Computed values

| Formula | Symmetry | Case | Method | Remark | Result |
|---|---|---|---|---|---|
| ZrCuGa | F-43m | (110) surface, 8.4 Å film | r2SCAN+rVV10 | - | E_vac − E_F 4.02 eV |
| Te2Se | R3m | nanosheet, 1-layer-thick film | r2SCAN+D3(BJ) | - | cleavage energy 0.35 J m⁻² |
| Ti5MnIr6 | Immm | Pt replacing Ir (13-fold site), 1 of 12 replaced | r2SCAN+rVV10 | - | D(E) averaged from about 0.4 eV below to about 0.4 eV above E_F 0.610 states/eV per atom; spin polarization near E_F -13.59 %; net spin magnetic moment per cell 5.754 μB; maximum spin magnetic moment on a single atom 3.834 μB |
| Sr2PtH6(110) | Cmce | 5.1 Å thin film | rev-vdW-DF2 | - | E_vac − E_CBM 2.25 eV |
| FrLuS2 | P63/mmc | Gd substituting for Lu, 1 in 8 | DFT (r2SCAN) | - | net spin magnetic moment per cell 7 μB; maximum spin magnetic moment on a single atom 6.762 μB |
| InGaAl2P4 | P-4m2 | Pb replacing Al (site 3 of 3), 1 of 8 replaced | DFT (PBEsol) | doubtful | ΔE_sub 2.40 eV |
| 4H-ZnS | - | Sb replacing S (site 2 of 2), 1 of 16 replaced | SevenNet-0+D3(BJ) (machine-learned potential) | - | ΔE_sub 2.95 eV |
| MgSc3Au2(110) | P4/mmm | 9.7 Å thin film | optB88-vdW | - | E_vac − E_F 3.99 eV |
| Au5AgGa2 | I4/mcm | - | DFT (r2SCAN) | - | D(E) averaged from about 0.4 eV below to about 0.4 eV above E_F 0.243 states/eV per atom |
| AlB2As3 | P3m1 | neutral As-on-Al antisite defect, periodic cell with 54 atoms | SCAN0 | - | calculated largest energy gap near the Fermi level 1.254 eV; calculated HOMO-LUMO energy gap ΔE_HL 1.254 eV |
| RuIn3 | - | slab model of the (100) surface, approx. thickness 7 Å, Cd instead of the outermost In | DFT (PBEsol) | - | E_vac − E_F 3.89 eV |
| VPt5Ni6 | Immm | neutral vacant Pt site (site 3 of 3), periodic cell with 36 atoms | TM | - | D(E) averaged from about 0.4 eV below to about 0.4 eV above E_F 1.368 states/eV per atom |